Calculated properties

Q: What does r²SCAN give for Sc4CuGa3 (Pmm2)?
A: The EFG tensor eigenvalue V_zz for Cu is 4.45 ×10²¹ V/m², the Cu quadrupolar asymmetry parameter η_Q is 0.19, the magnitude of the Cu quadrupole coupling constant is 23.6 MHz and the frequency of the uppermost Cu NQR line is 11.9 MHz.